Simulation summary

We ran r2SCAN+rVV10 on monoclinic NbFe2S3 [P21/m, monoclinic] and found that its bulk over shear modulus is 1.62, its longitudinal sound speed is 3.79 km/s, its transverse sound speed is 2.20 km/s, its mean sound speed is 2.45 km/s, its Debye temperature is 276 K and its minimum lattice thermal conductivity is 0.66 W/(m K).